Simulation summary

| Compound | Space group | Case | Functional | Remark | Result |
|---|---|---|---|---|---|
| InB₃N₄ | P4̄m2, No. 115 | - | HSE06 | - | calculated minimum vertical band gap 2.949 eV; orientationally averaged effective hole mass (harmonic average) 0.771 m_0; Voigt–Reuss–Hill shear modulus 200.5 GPa; Young's modulus E in the Hill approximation 493.6 GPa; elastic stiffness constant C11 654.0 GPa; elastic stiffness constant C12 67.51 GPa |
| CuO₂F₆ | P1̄, No. 2 | pressure: 1 GPa | r2SCAN+D3(BJ) | - | largest local spin magnetic moment μ_spin 0.321 μ_B |
| Hf₂VPd₂ | I4/mmm, No. 139 | - | r²SCAN | - | N(E) within ~0.4 eV of EF 0.460 states/eV per atom; spin polarisation near the Fermi level -11.79 %; highest Γ-point phonon frequency of the simulation cell 242.5 1/cm; largest local spin magnetic moment μ_spin 2.316 μ_B |
| ordered Mg₀.₂₅Hg₀.₇₅O | Cmmm, No. 65 | - | PET-OMat-S (machine-learned potential) | without LO-TO splitting | highest optical phonon frequency at Γ 396 1/cm |
| YRh3Al2 | P6/mmm | - | WC | - | N(E) within ~0.2 eV of EF 0.536 states/eV per atom |
| Al₆PAs₄Sb | P3m1, No. 156 | - | HSE06 | - | volume 23 A^3/atom |
| Y₃H₃I₂ClBr₃ | Cm, No. 8 | - | HISS+SOC | - | calculated energy gap 4.7 eV |
| YWN₃ | R3c, No. 161 | ε = -3% along [112̄0], all other strain components zero | PET-OMat-S+D3(BJ) (machine-learned potential) | - | E_strain 13.66 meV/atom; uniaxial normal stress (compression negative) -12.34 GPa |
| Sc2NbVO7 | Cm | - | PBEsol | - | ΔHf -3.0 eV atom⁻¹ |
| Nb₂PtS₄Se₂ | P3m1, No. 156 | - | rev-vdW-DF2 | without LO-TO splitting | highest optical phonon frequency at Γ 373 1/cm |
| epsilon-InSe | P-6m2 | +1.2% biaxial strain in the (0001) plane | r2SCAN+D3(BJ) | - | out-of-plane strain ε⊥ for the (0001) orientation -0.964 % |
| BaB₂ZrS₃O₃ | P1, No. 1 | - | PBEsol | without LO-TO splitting | highest optical phonon frequency at Γ 1227 1/cm |
| Hf3S4Se2 | P31m | - | LDA | - | volume 22 A^3/atom |
| Sc2In3Ga3N8 | P3m1 | - | PBEsol | - | bulk modulus B0 153 GPa |
| MgTe | R-3m | -1% uniaxial strain along [11-20] | rev-vdW-DF2 | - | E_strain 0.355 meV/atom; uniaxial normal stress (compression negative) -0.338 GPa |
| ZrCu₂SiGe | Cmcm, No. 63 | - | MACE-MPA-0 (machine-learned potential) | - | volume 15 A^3/atom |
| HfGa₂ | Cmcm, No. 63 | - | TM | - | N(E) within ~0.2 eV of EF 0.508 states/eV per atom |
| La₂PtNiZn₄ | Amm2, No. 38 | constrained to the La₂PtAuZn₄ lattice | r²SCAN | - | calculated energy gap 0.0 eV |
| PdAuCoSn₂ | P3m1, No. 156 | - | PBEsol | - | volume 18 A^3/atom |
| MgHgS2 | R3m | at 1 GPa | PET-OMAD-S+D3(BJ) (machine-learned potential) | - | volume 23 A^3/atom |
| NaCl-type LaO | - | biaxially strained by +1.5% in the (001) plane | r²SCAN | - | N(E) within ~0.2 eV of EF 0.515 states/eV per atom; mean carrier speed at the Fermi energy 6.940 10⁵ m/s; orientationally averaged unscreened plasma frequency 6.563 eV; intraband plasma frequency ωp (E ∥ ab) 6.529 eV; intraband plasma energy for polarisation parallel to the c axis 6.630 eV; product of resistivity and electron mean free path, averaged over directions 8.859 10⁻¹⁶ Ω m² |
| In₂AlGaSe₄ | P1, No. 1 | - | WC | doubtful: it includes the strain energy of another functional's geometry | ΔHf -0.5 eV atom⁻¹ |
| ZnCd4SSe4 | Imm2 | - | HSE06 | - | calculated minimum vertical band gap 1.623 eV |
| RhPt | P4/mmm, No. 123 | - | PBEsol | - | volume 14 A^3/atom |
| Ga₃AlN₃As | Pm, No. 6 | constrained to the In₃AlN₃As lattice | r²SCAN | without LO-TO splitting | highest optical phonon frequency at Γ 622 1/cm |
| Nb₆C₂ON₃ | Cm, No. 8 | biaxially strained by -1.2% in the (001) plane | HSE06 | - | N(E) within ~0.4 eV of EF 0.116 states/eV per atom; E_strain 6.234 meV/atom; mean in-plane stress (negative in compression) -7.362 GPa |
| CdZn5S4Se2 | P3m1 | +2.25% shear strain between [0001] and [11-20] | PET-MAD-S 1.6 (machine-learned potential) | - | E_strain 0.777 meV/atom; stress in shear 0.523 GPa |
| SrPdGa3 | I4mm | - | PBEsol | - | volume 20 A^3/atom |
| ordered GaTe₀.₂₅S₀.₇₅ | P3m1, No. 156 | biaxially strained by -1.5% in the (0001) plane | HSE06+D3(BJ) | - | calculated minimum vertical band gap 1.027 eV; mean in-plane stress (negative in compression) -2.215 GPa; E_strain 4.448 meV/atom |
| Ti₃NbC₂N₂ | Pmm2, No. 25 | - | r²SCAN | - | N(E) within ~0.2 eV of EF 0.346 states/eV per atom; spin polarisation near the Fermi level 3.99 %; largest local spin magnetic moment μ_spin 0.529 μ_B |
| KLaTl₂I₆ | R3, No. 146 | - | r2SCANh | - | calculated energy gap 4.0 eV |
| BaLuO₆Cl | P312, No. 149 | - | WC | - | volume 15 A^3/atom |